Computed values

formula & symmetry & theory & result \\
\hline
Y7In2Se3 & C2/m & r²SCAN & avg. distance from In to its 6 NNs 3.266 Å; avg. distance from Y to its 6 NNs 3.129 Å \\
In$_{3}$SbTe$_{6}$ & Pm, no. 6 & r2SCAN+D3(BJ) & avg. distance from In to its 6 NNs 3.024 Å; avg. distance from Sb to its 6 NNs 3.063 Å \\
GaIn$_{2}$Sb$_{3}$Te$_{9}$ & Cm, no. 8 & r2SCAN+D3(BJ) & avg. distance from In to its 6 NNs 3.037 Å \\
Ga$_{4}$InO$_{12}$Sc$_{3}$ & C2/m, no. 12 & HSE & avg. distance from In to its 6 NNs 2.185 Å; avg. distance from Sc to its 6 NNs 2.139 Å \\
Cl$_{12}$InK$_{2}$ScZn$_{2}$ & C2, no. 5 & HSE & avg. distance from In to its 6 NNs 2.527 Å; avg. distance from Sc to its 6 NNs 2.497 Å \\
InGa3V4O16 & C2 & HSE & avg. distance from In to its 6 NNs 2.131 Å; avg. distance from Ga to its 6 NNs 2.017 Å \\
InSbTe$_{3}$ & P2/m, no. 10 & r2SCAN+D3(BJ) & avg. distance from In to its 6 NNs 3.030 Å; avg. distance from Sb to its 6 NNs 3.051 Å \\
Ga$_{2}$In$_{2}$Sb$_{2}$Te$_{9}$ & C2/m, no. 12 & rev-vdW-DF2 & avg. distance from In to its 6 NNs 3.088 Å \\